Simulation summary

2H-MoS₂ (P63/mmc) with 12.5% of the Mo atoms replaced by Re (2.3×10²¹ cm⁻³), bulk layered host at its undoped r2SCAN+rVV10 lattice constants, regularly spaced neutral dopants, without spin-orbit effects
functional: r2SCAN on r2SCAN+rVV10 geometries
remark: the same calculation in HSE06 missed its lab check; the sampled k-points may miss some valleys
optical m* for n-type carriers: 0.736 m_e
unscreened free-carrier plasma energy: 2.08 eV

diamond-cubic Ge (space group Fd-3m), Mo on Ge's site, net spin 2 μB at charge 0 and 1 μB at charge -1
functional: HISS
remark: the spin is unsure; such values missed their lab check
vertical absorption energy for exciting an electron from the defect at charge -1 to the conduction band: 0.16 eV
photon energy of vertical emission on hole capture at charge -1, if radiative: 0.90 eV
vertical photoionization energy for hole emission from charge state 0: 1.03 eV

monolayer SnSe (SnS type), under +2% uniaxial strain along the zigzag direction, armchair lattice constant fixed, relaxed from a polar initial structure
functional: r2SCAN
remark: not checked against measurements
2D normal stress along the armchair axis (tension positive, compression negative): 0.33 N/m
stress along the zig-zag direction (2D, positive for tension): 0.72 N/m

amorphous Si₃N₄ with areal densities of 4.3 × 10¹⁴ NH₂/cm² and 4.3 × 10¹⁴ NH/cm², surface N atom (bonded to 2 H and Si, and to Si of the adsorbate; 0.9 Å below the adsorbate-free surface's top heavy atom) beside intact adsorbed SiF4, surface coverage 0.86 nm⁻²
functional: HSE06 ΔSCF on r2SCAN+rVV10 geometries
remark: its lab check passed, but had no case like this; one small patch, and a learned potential made the glass; the surface is metastable, as it has a lower form; at best metastable, as a reacted form is lower
binding energy E_b of the nitrogen 1s level with respect to the vacuum level of the surface without adsorbates (calibrated to one measured line): 403.76 eV
N 1s core-level shift with respect to the substrate line: 2.69 eV